{"compound": "Fe6Ga2B", "space_group": "P-62m", "method": "r2SCAN", "E_f [eV per atom]": -0.14}
{"compound": "barium zirconium selenide", "space_group": "Pnma", "method": "r²SCAN+rVV10", "E_f [eV per atom]": -1.96}
{"compound": "TlCu3S2", "space_group": "C2/m", "method": "r²SCAN+rVV10", "E_f [eV per atom]": -0.29, "experiment": "formation enthalpy -159.2 kJ/mol, or -0.275 eV/atom (298 K, EMF)"}
{"compound": "Zr15O29(TeO3)", "space_group": "P1", "method": "r2SCAN", "E_f [eV per atom]": -3.56}
{"compound": "Li7MgBi", "space_group": "P3m1", "method": "r²SCAN+rVV10", "E_f [eV per atom]": -0.27}
{"compound": "NiPt3Si4", "space_group": "Pmn21", "method": "r2SCAN", "E_f [eV per atom]": -0.64}
{"compound": "Nb5ZnC4", "space_group": "R3m", "system": "no spin", "method": "r2SCAN", "E_f [eV per atom]": -0.57}
{"compound": "In2TeS2", "space_group": "R-3m", "method": "r2SCAN", "E_f [eV per atom]": -0.55}
{"compound": "Na4Si3B3O12I", "space_group": "P-43n", "method": "r²SCAN+rVV10", "E_f [eV per atom]": -2.62}
{"compound": "Sc3AsS3", "space_group": "Pm-3m", "method": "r²SCAN+rVV10", "E_f [eV per atom]": -1.90}
{"compound": "Li2ZnGeC6", "space_group": "P-6m2", "method": "r2SCAN", "E_f [eV per atom]": -0.10}
{"compound": "CuF3", "space_group": "Fd-3m", "method": "r²SCAN+U", "E_f [eV per atom]": -1.55}
{"compound": "Ta8Nb8InSe7", "space_group": "P4mm", "method": "r²SCAN+rVV10", "E_f [eV per atom]": -0.54}
{"compound": "PtGe11O24", "space_group": "C2", "method": "r²SCANh", "E_f [eV per atom]": -1.69}
{"compound": "LaAlSi", "space_group": "I41md", "method": "r²SCAN+rVV10", "E_f [eV per atom]": -0.75}
{"compound": "LiMgRuIrSi2", "space_group": "P2221", "method": "r2SCAN", "E_f [eV per atom]": -0.59}